| Formula | Space group | Theory | Result | experimental value |
|---|---|---|---|---|
| Co₈Mn₄Si₃Ti | Pm3̄m | r²SCAN | density 7.59 g/cm³; energy above competing phases 22 meV/atom; cohesive energy 4.78 eV/atom; states at Fermi level 0.27 per eV per atom | - |
| Co₃LiMgSn₃ | C2/m | r²SCAN | density 6.82 g/cm³; cohesive energy 3.42 eV/atom; states at Fermi level 0.411 per eV per atom | - |
| Cu₂La₂O₅ | Pbam | r²SCAN+U | density 7.17 g/cm³; energy above competing phases 18 meV/atom | - |
| Gd2Mn2O7 | Imma | r²SCAN+U | density 7.13 g/cm³; energy above competing phases 53 meV/atom | - |
| Ag₁₇Bi₁₈CrCs₃₆ | P1̄ | r²SCAN | density 5.41 g/cm³; energy above competing phases 12 meV/atom; cohesive energy 2.05 eV/atom | - |
| GaLiMn₂ | F4̄3m | r²SCAN | density 5.55 g/cm³; energy above competing phases -7 meV/atom; cohesive energy 2.93 eV/atom; states at Fermi level 0.39 per eV per atom | - |
| LaLuTe3 | Cmcm | r²SCAN+rVV10 | density 7.10 g/cm³; energy above competing phases 0 meV/atom; cohesive energy 4.99 eV/atom | - |
| F₃In₂ | C2/m | r²SCAN+rVV10 | density 5.44 g/cm³; energy above competing phases 9 meV/atom; cohesive energy 3.85 eV/atom | - |
| BaO₄Ti₂ | P1̄ | r²SCAN+U | density 4.85 g/cm³; energy above competing phases 34 meV/atom | - |
| PrH₃ (praseodymium trihydride) | C2/m | r²SCAN | density 5.70 g/cm³ | PrH3 (amorphous): density = 5.5 g/cm³ |
| LaSi₃Sn₃ | P3̄ | r²SCAN | density 5.62 g/cm³; energy above competing phases 36 meV/atom; cohesive energy 4.24 eV/atom; states at Fermi level 0.34 per eV per atom | - |
| W5N6 | P6322 | r²SCAN | density 14.42 g/cm³; cohesive energy 6.76 eV/atom; states at Fermi level 0.041 per eV per atom | - |